Calculated properties

Task: estimate the HSE result for a thin (10-10)-oriented layer of barium yttrium sulfide (Ba₂YS₃) (about 14 Å thick (on the ordered crystal's own axes)).
Answer: density of states within about 0.2 eV of the Fermi level 0.228 states/eV per atom

Task: estimate the HISS result for the (110) surface of NbRh5In4 (space group P4/mmm) (8.6 Å film).
Answer: density of states within about 0.2 eV of the Fermi level 0.408 states/eV per atom

Task: estimate the r2SCAN+D3(BJ) result for a free-standing 2D crystal of monoclinic ordered HfS₀.₅Te₁.₅ (space group C2/m) (2 layers).
Answer: density of states within about 0.2 eV of the Fermi level 0.135 states/eV per atom

Task: estimate the GGA-PBEsol result for tetragonal intermetallic Ti₂NbCo (space group P4/mmm).
Answer: density of states within about 0.2 eV of the Fermi level 1.045 states/eV per atom, mean Fermi velocity 2.916 10⁵ m/s, shear modulus (Hill average) 41.19 GPa, Young's modulus (Hill average) 114.1 GPa, elastic constant C11 212.6 GPa and elastic constant C12 174.0 GPa